FeNi$_3$ (Pmmn, No. 59) by r²SCAN -> L* (CIELAB colour) 87, a* coordinate in CIELAB color space -3, CIE 1976 b* coordinate 2, C* 4
YFe$_4$B$_2$ (Cmmm, No. 65) by r²SCAN -> L* (CIELAB colour) 78, a* coordinate in CIELAB color space 3, CIE 1976 b* coordinate 3, C* 4
HfNb2Zn6 (R-3m) by r²SCAN -> L* (CIELAB colour) 77, a* coordinate in CIELAB color space 0.00, CIE 1976 b* coordinate 4, C* 4
TiMo2C2 (C2/c) by r²SCAN -> L* (CIELAB colour) 78, a* coordinate in CIELAB color space 0.00, CIE 1976 b* coordinate 3, C* 3